Computed values

When YSi2 (space group P6/mmm) (-2% uniaxial strain along [0001]) is calculated with DFT-HSE06, the electronic density of states near the Fermi level (within about 0.2 eV) is 0.539 states/eV per atom, the ⟨vF⟩ is 7.560 10⁵ m/s, the E_strain is 3.300 meV atom⁻¹ and the applied uniaxial stress (σ > 0 for tension) is -2.702 GPa.

When V2AlC MAX phase (space group P6_3/mmc, #194) is calculated with DFT-r2SCAN, the electronic density of states near the Fermi level (within about 0.2 eV) is 0.542 states/eV per atom.

We ran vdW-DF-cx on Ru3Pt (space group Imm2) and found that its electronic density of states near the Fermi level (within about 0.2 eV) is 1.092 states/eV per atom and its ⟨vF⟩ is 3.851 10⁵ m/s.

We ran OFR2 on AuAg8 (space group I4/mmm, #139) (+0.5% isotropic strain within the (001) plane) and found that its electronic density of states near the Fermi level (within about 0.2 eV) is 0.270 states/eV per atom.

We ran DFT-r2SCAN on Sr2Co3O5 (space group Cmmm, #65) and found that its electronic density of states near the Fermi level (within about 0.2 eV) is 0.297 states/eV per atom, its spin polarization near the Fermi level is -61.38 % and its maximum spin magnetic moment on a single atom is 2.404 μB.

When Cu5Si (space group P-62m, #189) is calculated with SCAN, the electronic density of states near the Fermi level (within about 0.2 eV) is 0.301 states/eV per atom.

When SrGe2P2 (space group R-3m, #166) (-0.75% [0001] uniaxial strain) is calculated with r2SCAN+rVV10, the electronic density of states near the Fermi level (within about 0.2 eV) is 0.045 states/eV per atom, the E_strain is 0.347 meV atom⁻¹ and the applied uniaxial stress (σ > 0 for tension) is -0.571 GPa.

When ScInGa2N4 (space group P4/mmm) is calculated with DFT-HSE06, the electronic density of states near the Fermi level (within about 0.2 eV) is 0.015 states/eV per atom.

When SrRu2Sn2 (space group I4/mmm, #139) is calculated with WC, the electronic density of states near the Fermi level (within about 0.2 eV) is 0.441 states/eV per atom.

We ran LAK on Y3MnO (space group P4/mbm, #127) and found that its electronic density of states near the Fermi level (within about 0.2 eV) is 0.610 states/eV per atom, its spin polarization near the Fermi level is -19.86 % and its maximum spin magnetic moment on a single atom is 4.212 μB.

We ran DFT-r2SCAN on RuNi2Cu3 (space group Pm) (-1% biaxial strain in the (010) plane) and found that its electronic density of states near the Fermi level (within about 0.2 eV) is 0.946 states/eV per atom, its E_strain is 2.769 meV atom⁻¹ and its mean in-plane stress σ∥ (positive = tensile) is -3.972 GPa.

When Ge3SiC2 (space group Cm) is calculated with GFN1-xTB (tight binding), the electronic density of states near the Fermi level (within about 0.2 eV) is 0.065 states/eV per atom, the arithmetic mean of the Voigt and Reuss shear moduli is 57.47 GPa, the VRH Young's modulus is 146.9 GPa, the Poisson's ratio from the Hill-averaged bulk and shear moduli is 0.278, the polycrystalline longitudinal sound velocity is 6.306 km/s and the speed of sound (shear waves, polycrystal) is 3.497 km/s.

When SnSeTe (space group C2/m, #12) (-1% isotropic strain within the (100) plane) is calculated with DFT-r2SCAN (remark: doubtful: the average over energy may be far from the value at the Fermi level itself, and can even change the other way), the electronic density of states near the Fermi level (within about 0.2 eV) is 0.354 states/eV per atom.

We ran WC on CrRePt6 (space group P4/mmm) and found that its electronic density of states near the Fermi level (within about 0.2 eV) is 0.924 states/eV per atom, its spin polarization near the Fermi level is 27.23 % and its maximum spin magnetic moment on a single atom is 3.365 μB.

When Hf3Rh4Ni (space group P4/mmm, #123) is calculated with DFT-r2SCAN (remark: doubtful: the average over energy may be far from the value at the Fermi level itself, and can even change the other way), the electronic density of states near the Fermi level (within about 0.2 eV) is 0.381 states/eV per atom.

When CrPt (space group Pmma, #51) (constrained to the VPt lattice) is calculated with DFT (LDA), the electronic density of states near the Fermi level (within about 0.2 eV) is 1.031 states/eV per atom and the ⟨vF⟩ is 2.605 10⁵ m/s.

When Fe4CoAl2 (space group R-3m, #166) (under 6 GPa) is calculated with v2-sregTM, the electronic density of states near the Fermi level (within about 0.2 eV) is 0.741 states/eV per atom, the spin polarization near the Fermi level is -6.64 % and the maximum spin magnetic moment on a single atom is 2.100 μB.

We ran DFT-PBEsol on HfCuIn (space group P-62m) and found that its electronic density of states near the Fermi level (within about 0.2 eV) is 0.357 states/eV per atom.

When La2Pd4As3Sb (space group P-4m2) is calculated with DFT-r2SCAN, the electronic density of states near the Fermi level (within about 0.2 eV) is 0.423 states/eV per atom.

When ScCo2 (space group Fd-3m) is calculated with DFT-HSE06, the electronic density of states near the Fermi level (within about 0.2 eV) is 0.313 states/eV per atom, the spin polarization near the Fermi level is -27.98 % and the maximum spin magnetic moment on a single atom is 1.515 μB.

We ran DFT-PBEsol on gamma-TiAl (space group P4/mmm) (+1.5% shear strain between [110] and [001]) and found that its electronic density of states near the Fermi level (within about 0.2 eV) is 0.914 states/eV per atom, its ⟨vF⟩ is 3.663 10⁵ m/s, its E_strain is 1.335 meV atom⁻¹ and its shearing stress (τ) is 1.804 GPa.

When Lu3O (space group P6_3/mcm, #193) (+1.6% isotropic strain within the (10-10) plane) is calculated with DFT-r2SCAN, the electronic density of states near the Fermi level (within about 0.2 eV) is 0.823 states/eV per atom and the mean in-plane stress σ∥ (positive = tensile) is 2.265 GPa.

We ran DFT (LDA) on MgTaBi (space group P4/nmm, #129) and found that its electronic density of states near the Fermi level (within about 0.2 eV) is 0.805 states/eV per atom.

We ran DFT-PBEsol on CuIn2Bi (space group R3m, #160) and found that its electronic density of states near the Fermi level (within about 0.2 eV) is 0.440 states/eV per atom and its ⟨vF⟩ is 9.073 10⁵ m/s.